At the r2SCAN+rVV10 level, a freestanding ZrO2 membrane with (001) faces and 6 cation layers, derived from the monoclinic P21/c polymorph (2×1 cell, bare, doped with 1 Ti for Zr per 54 Å² cell, dopants in the middle layers) (remark: not checked against measurements; the k-mesh can miss a band edge) shows an E_vac − E_VBM at the surface with the higher E_vac of 8.17 eV, an ionisation potential referenced to the lower of the two faces' vacuum levels of 8.11 eV, an electron affinity referenced to the higher of the slab's two vacuum levels of 4.55 eV, an electron affinity (E_vac − EC), lower-E_vac surface of 4.49 eV and a calculated electronic band gap (counting any surface states) of 3.62 eV.
At the r2SCAN+rVV10 level, a slab model of the orthorhombic Pca21 ZrO2 (001) surface (free-standing, 6 cation layers) (polar axis c, 1×2 cell, with 2 × (OH⁻ added on the positive face and H⁺ added on the negative face), doped with 1 N for O and 1 F for O per 53 Å² cell, dopants in the middle layers) (remark: not checked against measurements; sensitive to the arrangement of H; the k-mesh can miss a band edge) shows an ionisation energy EI on the P+ side of 6.20 eV, an ionisation energy I of the surface with negative bound charge of 5.42 eV, an E_vac − E_CBM at the positive polar face of 2.70 eV, an electron affinity (negative polarization face) of 1.92 eV and a calculated electronic band gap (counting any surface states) of 3.50 eV.
According to r2SCAN+rVV10, a freestanding ZrO2 membrane with (-111) faces and 6 cation layers, derived from the monoclinic P21/c polymorph (bare, doped with 2 Sc for Zr and 1 O vacancy per 44 Å² cell, dopants in the second cation layer) (remark: not checked against measurements; includes a move of the O vacancy to the surface; the k-mesh can miss a band edge) has an ionisation energy I for the face near the dopant sites of 6.21 eV, an ionisation energy of the far face of 6.84 eV, an electron affinity of the surface near the dopants of 2.31 eV, a χ (surface far from the dopants) of 2.94 eV and a calculated electronic band gap (counting any surface states) of 3.90 eV.
According to one-shot HSE06 on r2SCAN+rVV10 orbitals and geometries, a vacuum-separated ZrO2 (101) slab containing 6 cation planes and constructed from the tetragonal structure (space group P42/nmc) (indexed on a 3.6 × 3.6 × 5.2 Å cell, bare, doped with 2 Nd for Zr and 1 O vacancy per 45 Å² cell, dopants in the second cation layer) (remark: not checked against measurements; the k-mesh can miss a band edge; 4f levels left out) has an ionisation energy I for the face near the dopant sites of 6.69 eV, an ionisation energy of the far face of 7.90 eV, an electron affinity of the surface near the dopants of 1.60 eV, a χ (surface far from the dopants) of 2.80 eV and a calculated electronic band gap (counting any surface states) of 5.10 eV.
According to one-shot HSE06 on r2SCAN+rVV10 orbitals and geometries, a freestanding HfO2 membrane with (011) faces and 8 cation layers, derived from the monoclinic P21/c polymorph (with 3 × (O added as a peroxide) on each face per 37 Å² cell) (remark: not checked against measurements; the k-mesh can miss a band edge) has an energy from the valence band maximum to the vacuum level (average of both surfaces) of 8.46 eV, an electron affinity averaged over both surfaces of 3.34 eV and a calculated electronic band gap (counting any surface states) of 5.12 eV.
According to r2SCAN+rVV10, a free-standing (010) film of 6 cation layers cut from antipolar orthorhombic (Pbca) Hf0.5Zr0.5O2 (indexed on a 10.0 × 5.2 × 5.1 Å cell, Hf and Zr in alternate planes, with 2 × (O replaced by NH) on each face per 51 Å² cell) (remark: not checked against measurements; sensitive to the arrangement of H; the k-mesh can miss a band edge) has an E_vac − E_VBM at the surface with the higher E_vac of 6.71 eV, an ionisation potential referenced to the lower of the two faces' vacuum levels of 6.55 eV, an electron affinity referenced to the higher of the slab's two vacuum levels of 3.36 eV, an electron affinity (E_vac − EC), lower-E_vac surface of 3.21 eV and a calculated electronic band gap (counting any surface states) of 3.35 eV.
According to r2SCAN+rVV10, the 6-cation-layer rutile (P42/mnm) SnO2(100) slab in vacuum (2×1 cell, with 3 HF taken up on each face per 30 Å² cell) (remark: the same calculation in HSE06 missed its lab check; some molecules are loosely bound and turn easily; sensitive to the arrangement of H; the k-mesh can miss a band edge) has an IE from the bulk valence band edge (two-face mean) of 8.78 eV.
According to r2SCAN+rVV10, a free-standing (110) film of 12 cation layers cut from anatase (I41/amd) TiO2 (with 3 H2O taken up on each face per 25 Å² cell) (remark: the same calculation in HSE06 missed its lab check; some molecules are loosely bound and turn easily; sensitive to the arrangement of H; the k-mesh can miss a band edge) has an ionisation energy I from bulk Ev at the face with higher E_vac of 6.17 eV and an ionisation potential from the bulk valence band maximum at the lower-vacuum-level face of 6.12 eV.
According to one-shot HSE06 on r2SCAN+rVV10 orbitals and geometries, a freestanding ZrO2 membrane with (-111) faces and 6 cation layers, derived from the monoclinic P21/c polymorph (with 2 H2O taken up on each face, doped with 2 La for Zr and 1 O vacancy per 44 Å² cell, dopants in the outermost cation layer) (remark: not checked against measurements; includes a lasting rearrangement of the host; sensitive to the arrangement of H; the k-mesh can miss a band edge) has an ionisation energy I for the face near the dopant sites of 7.03 eV, an ionisation energy of the far face of 7.36 eV, an electron affinity of the surface near the dopants of 1.64 eV, a χ (surface far from the dopants) of 1.98 eV and a calculated electronic band gap (counting any surface states) of 5.39 eV.
According to one-shot HSE06 on r2SCAN+rVV10 orbitals and geometries, the 6-cation-layer rutile (P42/mnm) GeO2(101) slab in vacuum (2×1 cell, with 1 × (O replaced by 2 F) on each face per 46 Å² cell) (remark: not checked against measurements; the k-mesh can miss a band edge) has an energy from the valence band maximum to the vacuum level (average of both surfaces) of 10.28 eV, an electron affinity averaged over both surfaces of 6.21 eV and a calculated electronic band gap (counting any surface states) of 4.06 eV.
According to one-shot HSE06 on r2SCAN+rVV10 orbitals and geometries, an antipolar Pbca Hf0.5Zr0.5O2 (001) slab in vacuum (6 cation layers) (indexed on a 10.0 × 5.2 × 5.1 Å cell, Hf and Zr in alternate planes, bare, doped with 2 La for Hf and 1 O vacancy per 53 Å² cell, dopants in the outermost cation layer) (remark: not checked against measurements; the k-mesh can miss a band edge) has an ionisation energy I for the face near the dopant sites of 6.44 eV, an ionisation energy of the far face of 7.83 eV, an electron affinity of the surface near the dopants of 1.90 eV, a χ (surface far from the dopants) of 3.30 eV and a calculated electronic band gap (counting any surface states) of 4.53 eV.
According to one-shot HSE06 on r2SCAN+rVV10 orbitals and geometries, a vacuum-separated Hf0.5Zr0.5O2 (101) slab containing 6 cation planes and constructed from the tetragonal structure (space group P42/nmc) (indexed on a 3.6 × 3.6 × 5.2 Å cell, Hf and Zr in alternate planes, bare, doped with 2 Dy for Hf and 1 O vacancy per 45 Å² cell, dopants in the second cation layer) (remark: not checked against measurements; the k-mesh can miss a band edge; 4f levels left out) has an ionisation energy I for the face near the dopant sites of 6.77 eV, an ionisation energy of the far face of 7.89 eV, an electron affinity of the surface near the dopants of 1.53 eV, a χ (surface far from the dopants) of 2.64 eV and a calculated electronic band gap (counting any surface states) of 5.25 eV.
At the r2SCAN+rVV10 level, a slab model of the orthorhombic Pca21 HfO2 (100) surface (free-standing, 6 cation layers) (polar axis c, 1×2 cell, bare, doped with 1 Be for Hf and 1 O vacancy per 51 Å² cell, dopants in the outermost cation layer) (remark: not checked against measurements; the doped film is only metastable; the k-mesh can miss a band edge) shows an ionisation energy I for the face near the dopant sites of 7.51 eV, an ionisation energy of the far face of 7.46 eV, an electron affinity of the surface near the dopants of 3.42 eV, a χ (surface far from the dopants) of 3.37 eV and a calculated electronic band gap (counting any surface states) of 4.09 eV.
At the r2SCAN+rVV10 level, a freestanding ZrO2 membrane with (-111) faces and 6 cation layers, derived from the monoclinic P21/c polymorph (2×1 cell, bare, doped with 2 Al for Zr and 1 O vacancy per 89 Å² cell, dopants in the middle layers) (remark: not checked against measurements; the k-mesh can miss a band edge) shows an E_vac − E_VBM at the surface with the higher E_vac of 6.84 eV, an ionisation potential referenced to the lower of the two faces' vacuum levels of 6.78 eV, an electron affinity referenced to the higher of the slab's two vacuum levels of 2.97 eV, an electron affinity (E_vac − EC), lower-E_vac surface of 2.91 eV and a calculated electronic band gap (counting any surface states) of 3.87 eV.
According to one-shot HSE06 on r2SCAN+rVV10 orbitals and geometries, a free-standing (110) film of 6 cation layers cut from rutile (P42/mnm) TiO2 (2×1 cell, bare, doped with 2 Al for Ti and 1 O vacancy per 38 Å² cell, dopants in the outermost cation layer) (remark: not checked against measurements; the k-mesh can miss a band edge) has an ionisation energy I for the face near the dopant sites of 7.91 eV and an ionisation energy of the far face of 8.31 eV.
According to r2SCAN+rVV10, a free-standing wurtzite (P6_3mc) GaN(0001) slab with 7 cation layers (2×2 cell, with 3 × (OH⁻ added on the positive face and H⁺ added on the negative face), doped with 1 Al for Ga per 35 Å² cell, dopants in the middle layers) (remark: not checked against measurements; sensitive to the arrangement of H; the k-mesh can miss a band edge) has an ionisation energy EI on the P+ side of 5.14 eV, an ionisation energy I of the surface with negative bound charge of 4.13 eV, an E_vac − E_CBM at the positive polar face of 2.91 eV, an electron affinity (negative polarization face) of 1.90 eV and a calculated electronic band gap (counting any surface states) of 2.23 eV.